First-principles data

When a sheet of InGaSe2 is calculated with r2SCAN+rVV10 (remark: doubtful), the valence band maximum below the vacuum level is 5.53 eV.
When a (11-20) slab of InAlAsSb in R3m, no. 160 (d_slab = 6.5 Å) is calculated with DFT-PBE, the valence band maximum below the vacuum level is 4.93 eV.
When a (101)-oriented slab of BaZn2As2 (thickness ≈ 12 Å, indices referred to the ordered cell, P substituted for the outermost As) is calculated with DFT-PBEsol, the valence band maximum below the vacuum level is 4.36 eV.
We ran r2SCAN+D3(BJ) on a 2D sheet of alpha-PtO2 in P-3m1, no. 164 (1 monolayer) and found that its valence band maximum below the vacuum level is 7.33 eV.
We ran DFT-PBE on a (100) slab of Al2Ga3P5 in I-4m2, no. 119 (d_slab = 3.9 Å) and found that its valence band maximum below the vacuum level is 5.79 eV.
When a (001)-oriented slab of HfZrO4 (film thickness ca. 8 Å, Miller indices {101} in the underlying tetragonal lattice, S substitution at the outermost O positions) is calculated with HSE06@PBE, the valence band maximum below the vacuum level is 7.59 eV.
We ran DFT-PBE on a (11-20) slab of MgAl2N2 in R-3m, no. 166 (d_slab = 6.1 Å) and found that its valence band maximum below the vacuum level is 3.96 eV.
We ran WC on a (11-20) slab of KCaCO3F in P-6m2, no. 187 (d_slab = 5.2 Å) and found that its valence band maximum below the vacuum level is 5.33 eV.